Sr4Mn3O10 in Cmce, no. 64 was studied in r2SCAN+U, where its enthalpy of formation equals -2.63 eV atom⁻¹.
Within r²SCAN, CaCo2Ni3P3 in Cmcm, no. 63 is found to have an enthalpy of formation of -0.73 eV atom⁻¹.
Ti3Co6Ge2As in I4/mmm, no. 139 was studied in r²SCAN, where its enthalpy of formation equals -0.46 eV atom⁻¹.
Within r²SCAN, CoMn2TaO6 in P1 is found to have an enthalpy of formation of -2.21 eV atom⁻¹.
Within r2SCAN+rVV10, SrCaP2Se6 in R3, no. 146 is found to have an enthalpy of formation of -1.03 eV atom⁻¹.
BaRu2O6 in P-31m, no. 162 was studied in HSE06, where its enthalpy of formation equals -1.50 eV atom⁻¹.
Fe2Hf3Ta2O13 in Cm was studied in PBE, where its enthalpy of formation equals -2.69 eV atom⁻¹.
Within r2SCAN+rVV10, CrTaCl7 in P42/mmc, no. 131 is found to have an enthalpy of formation of -1.52 eV atom⁻¹.
BaSb2O4 in C2/c was studied in r2SCAN+rVV10, where its enthalpy of formation equals -1.97 eV atom⁻¹.
BePO3F in P21, no. 4 was studied in r2SCAN+rVV10, where its enthalpy of formation equals -2.77 eV atom⁻¹.
Mn3Mo2O8 in P1, no. 1 was studied in r²SCAN, where its enthalpy of formation equals -1.99 eV atom⁻¹.
Within r2SCAN+rVV10, Ti2TlC MAX phase is found to have an enthalpy of formation of -0.71 eV atom⁻¹.
Cd3In in Pm-3m, no. 221 was studied in r²SCAN, where its enthalpy of formation equals 0.03 eV atom⁻¹.
Within r²SCAN, ScMnCoNi3 in R3m, no. 160 is found to have an enthalpy of formation of -0.33 eV atom⁻¹.
Ba8LaCo in P-3m1, no. 164 was studied in r²SCAN, where its enthalpy of formation equals 0.02 eV atom⁻¹.
TaMoO4 in P-1 was studied in r2SCANh, where its enthalpy of formation equals -2.60 eV atom⁻¹.
Within HSE06, Ba2LaSbO6 in R-3, no. 148 is found to have an enthalpy of formation of -2.67 eV atom⁻¹.
Y2MgSe4 in Fd-3m, no. 227 was studied in r2SCAN+rVV10, where its enthalpy of formation equals -1.98 eV atom⁻¹.
Within r²SCAN, Sr2BN2(N3) in R-3m, no. 166 is found to have an enthalpy of formation of -0.81 eV atom⁻¹.
Within r2SCAN+rVV10, VN2Cl2 in Immm is found to have an enthalpy of formation of -1.10 eV atom⁻¹.
Within r²SCAN, Lu2InN3 in P-3m1, no. 164 is found to have an enthalpy of formation of -1.35 eV atom⁻¹.
Within r2SCAN+rVV10, RbLaHf2O6 in Pmc21, no. 26 is found to have an enthalpy of formation of -3.60 eV atom⁻¹.
Eu2Bi2S5 in P-3m1 was studied in r2SCAN+rVV10, where its enthalpy of formation equals -1.32 eV atom⁻¹.
Within PBE, EuRe4Si2 in Cmmm, no. 65 is found to have an enthalpy of formation of -0.34 eV atom⁻¹.